We ran DFT-r2SCAN on a free-standing 0.65 nm diameter [10-10] nanowire of hexagonal CW (space group P-6m2) (modeled as a periodic W₈C₈ cell of 16 atoms) and found that its proportion of bulk bonds up to 2.64 Å long missing from the unrelaxed as-cut structure is 33 % and its share of atoms with fewer nearest neighbours than in the bulk (ideal cut) is 88 %. We ran DFT (LDA) on O-deficient, Sc-doped monoclinic Hf₀.₅Zr₀.₅O₂ (P21/c), 12.5% of cation sites holding Sc and 3.12% of O sites empty for charge neutrality (zero pressure, one Hf₁₄Zr₁₄Sc₄O₆₂ SQS) (remark: not checked against measurements) and found that its mean optical dielectric constant is 5.03. We ran r²SCAN+rVV10 on the reaction MoO2Cl2 → MoO2Cl* + Cl* at a full inhibitor layer of acetic acid (bound by AcOH → C2H3O2* + H*; 3.2 per nm²), less one molecule per cell, on bare C54-TiSi2(001) (1.57 nm² cell) (remark: the slab has a lower form) and found that its Bader charge of the reacting Mo atom at the transition state is 1.40 e and its Bader charge of the reacting Cl atom at the transition state is -0.62 e. When SiH₂N(CH₃)₂* → SiHN(CH₃)₂* + H* on Ni/Si-terminated NiSi(111) is calculated with harmonic transition-state theory on rev-vdW-DF2 (remark: this method missed its lab check on barriers; the surface itself rearranges), the log10 of the forward rate constant in s⁻¹ at 200 °C is 6.2, the log10 of the forward rate constant in s⁻¹ at 300 °C is 7.3, the log10 of the forward rate constant in s⁻¹ at 400 °C is 8.1 and the common logarithm of the rate constant of the back reaction in s⁻¹ per site, at 300 °C and unit coverages is 3.4. When an In atom (neighbours O at 2.10, 2.14, 2.20, 2.23 and 2.25 Å; nearest metal In at 3.07 Å; 3.64 Å from the defect) at interstitial H (charge 0; as H on metal; nearest metals Zn at 1.7 Å, Zn at 2.4 Å, In at 2.8 Å, In at 3.1 Å and Zn at 3.2 Å) in amorphous oxide of In and Zn in the atomic ratio 2:1 is calculated with DFT-r2SCAN (remark: a learned potential made the glass; the structure isn't a minimum in HSE06; this form is never the stable one in HSE06), the site-projected s spin magnetisation (PAW sphere) is -0.001 electrons, the np↑ − np↓ within the atomic PAW sphere is 0.000 electrons and the atomic d spin population ρd within the PAW radius is 0.000 electrons. We ran PBEsol on rescaled r²SCAN geometries on a free-standing 0.61 nm thick (100) film of cubic Al₃Sc (space group Pm-3m) (3-atomic-layer slab, Al termination on both surfaces, 300 K, current ∥ [010]) (remark: not checked against measurements) and found that its Sharvin conductance per unit width is 5.67 G₀/nm, its Sharvin conductance per unit area is 0.719 ×10¹⁵ S/m², its ballistic conductance per unit area normalised by its bulk value is 1.23 and its σ/σ_bulk in the constant relaxation time approximation with τ = τ_bulk is 0.854. We ran rev-vdW-DF2 on the reaction (CH3)3CN* + O* → CH3C(CH2)(CH3)N* + OH* on Mo(321) (remark: this method missed its lab check) and found that its activation energy relative to the separately adsorbed reactants is 1.35 eV. We ran HSE06 on r²SCAN geometries on an O atom (bonded to 2 In and 2 Zn; 3.32 Å from the defect) at an O vacancy (charge +2; the missing O was bonded to 2 In and 2 Zn; nearest metals Zn at 2.3 Å, In at 2.5 Å, Zn at 3.1 Å, Ga at 3.3 Å and In at 3.3 Å) in amorphous InGaZnO4 of low density (5.24 g/cm³) (remark: such values missed their lab check; a learned potential made the glass) and found that its ¹⁷O C_Q is 2.85 MHz. When polar orthorhombic (Pca21) Hf0.5Zr0.5O2 with La on 6.25% of the cation sites and compensating vacancies on 1.56% of the O sites ((111) film at -2% biaxial strain, one quasi-random Hf15Zr15La2O63 cell) is calculated with HSE06 on r²SCAN+rVV10 geometries (remark: not checked against measurements), the theoretical bandgap (counting any defect levels) is 5.1 eV. We ran ωB97M-V/SMD//B3LYP-D4 on the intermediate in the aqueous cleavage of the Si-F bond of Si(SiH3)3-F (a cluster model of silicon after a halogen's etch) by OH⁻ (no further explicit waters, etchant at 1 mol/L, associative path; at this point: adduct) and found that its WBI of the Si–F bond to the leaving group is 0.38, its IAO partial charge of the central Si is 0.83 e, its q_IAO(leaving F) is -0.69 e and its Wiberg bond index of the newly formed Si–O bond is 0.67. We ran rev-vdW-DF2//r²SCAN+rVV10 on the etch step (*O)3SiCl + Cl2(g) → (*O)2SiCl2 + *OCl (Cl2 breaking the Si-O back bond) on amorphous SiO2 with 4.1 OH per nm² (at the Si that starts bonded to O at 1.61, O at 1.63, O at 1.64 and Cl at 2.01 Å, whose 1.64 Å bond breaks, 1.45 nm² cell) (remark: not checked against measurements; one patch of a glass that a learned potential made; one site of one small amorphous model; the surface is metastable, as it has a lower form) and found that its reactant adsorption energy (negative if bound) is -0.46 eV, its energy of reaction (infinitely separated reactants to product) is 0.30 eV and its product energy relative to the separated reactants at the best site found is -0.22 eV. When the reaction RuCp2 → C10H9Ru* + H* (by C-H scission, on the surface's metal atoms; RuCp2 = bis(cyclopentadienyl)ruthenium) at a full inhibitor layer of butanal (bound by butanal → C4H7O* + ½ H2; 5.6 per nm²) on bare TiN(100) (1.78 nm² cell, gas at 10 Pa) is calculated with transition-state theory on r²SCAN+rVV10 (remark: not checked against measurements; from a constrained structure, not a true saddle; the final products' energy is unknown; with estimated vibrations), the log10 of net reaction events per site per second at 150 °C, disregarding competing reactions is -59.5, the log10 of net reaction events per site per second at 250 °C, disregarding competing reactions is -48.1 and the log10 of net reaction events per site per second at 350 °C, disregarding competing reactions is -40.3. When gaseous AlF3(OMe2) (name: (dimethyl ether)trifluoroaluminium) is calculated with ωB97X-D3(BJ), the Al–F interatomic distance (central atom to ligand) is 1.661 Å, the interatomic distance d(Al-O) is 1.902 Å, the smallest F–Al–F valence angle is 116 °, the ∠(F–Al–F)_max is 119 °, the minimum F-Al-O angle is 100 ° and the widest angle at aluminum between Al–F and Al–O bonds is 101 °. We ran RPBE on the bcc Mo(110) / Zr-terminated CuAl2-type Zr2Si(110) junction (listed bottom to top, 10:3 surface-cell match, strain ≤ 1.5%, close-packed rows parallel) (remark: the same calculation in r2SCAN missed its lab check; an idealized interface) and found that its work of adhesion between bottom Mo and top Zr₂Si is 3.59 J/m^2. We ran RPBE on rescaled rev-vdW-DF2 geometries on Rh(111) with one Rh atom 2.2 Å below the surface replaced by Ti (remark: the same calculation in rev-vdW-DF2 missed its lab check on pure metals) and found that its substitution energy E_sub (Ti on the Rh site, elemental solid reference states) is -2.87 eV and its E_seg (vs. equivalent site 4.3 Å deep, negative when this site is preferred) is -0.55 eV. When the gas-phase reaction SiCl3OH → SiCl3O + H is calculated with a collision-limit estimate on r²SCAN-D4//PBE0-D3(BJ) with Lindemann falloff (remark: not checked against measurements), the common logarithm of an upper bound to k in s⁻¹ at 300 °C, N₂ bath gas at 100 Pa is -28.2. When Mo on Ga's site in alpha-Ga2O3 (space group R-3c) (charge +3, no free-carrier scattering, 1e20 defects/cm³) is calculated with HSE06 (partly with r²SCAN force constants) + T-matrix and Boltzmann transport (remark: the same calculation in r2SCAN missed its lab check on dopants that give free carriers; the defect's scattering is probably a little low; the change in the bonds probably reaches beyond the atoms calculated), the κ_lat perpendicular to c at room temperature is 11.8 W/m-K and the lattice thermal conductivity along the c axis at room temperature is 13.2 W/m-K. When Cl in an interstitial position in B1 MgO is calculated with r²SCAN with HSE06 band edges (remark: a lower state may be missing; the guest may have taken a host atom's site; a further charge may be stable), the maximum stable charge state is 1 e. When an intermediate species in the vapor-phase ligand exchange of NbBr₅ with Al(CH₃)₂Cl producing NbBr₄Cl and Al(CH₃)₂Br (spin multiplicity 1, containing both the breaking and the forming bonds) is calculated with r²SCAN-D4//ωB97X-D3(BJ) (remark: not checked against measurements), the H(298 K) − ΣH(free reactants, 298 K) is -81.0 kJ/mol. When a surface N atom (bonded to 2 Si, and to Hf of the adsorbate; 0.4 Å below the adsorbate-free surface's top heavy atom; one of 3 alike) beside the adsorbed product of the step HfCl4 → HfCl3* + Cl* on bare β-Si3N4(0001) (coverage 0.67 per nm²) is calculated with PBEsol ΔSCF on r²SCAN+rVV10 geometries (remark: its lab check passed, but had no case like this; the surface is metastable, as it has a lower form; the product may have lower forms), the N 1s core ionization energy (relative to the vacuum level of the surface with no adsorbate, calibrated using one experimental peak) is 402.92 eV and the N 1s binding energy shift relative to the substrate peak is 0.11 eV. We ran r²SCAN+rVV10 on polar orthorhombic (Pca21) HfO2 ((001) film at +2% biaxial strain) and found that its density ρ is 10.265 g/cc and its effective frequency of the polar lattice vibrations is 288 cm⁻¹. When (cyclopentadienyl)tris(dimethylamido)hafnium adsorbed on a full inhibitor layer of 1-hexyne (bound by BuCCH → C6H9* + ½ H2; 6.1 per nm²), less one molecule per cell, on clean Cu(111) (cell footprint 1.48 nm²) is calculated with optB88-vdW//r²SCAN+rVV10 (remark: not checked against measurements), the adsorption energy for molecular (undissociated) adsorption, negative if favorable is -0.94 eV. We ran rev-vdW-DF2//r²SCAN+rVV10 on the etch reaction CuCl2(s) + 2 NMe3(g) → CuCl2(NMe3)2(g) of CuCl₂ in its bulk form (space group C2/m) (remark: only r2SCAN+rVV10 has a lab check's verdict) and found that its overall ΔE per removed atom is -0.47 eV. We ran DD-PBE0 on nitrogen substituting for oxygen in amorphous indium gallium zinc oxide (In:Ga:Zn = 2:1:2) (remark: a learned potential made the glass; not checked against measurements, and a related check on crystals missed; a single hole may be bound too weakly) and found that its standard deviation of the ε(+1/0) transition level across defect sites is 0.42 eV, its standard deviation of the ε(0/-1) transition level across defect sites is 0.37 eV, its standard deviation σ of the site-resolved (+1/0) charge-state transition levels referenced to the valence-band maximum is 0.43 eV and its standard deviation σ of the site-resolved (0/-1) charge-state transition levels referenced to the valence-band maximum is 0.38 eV.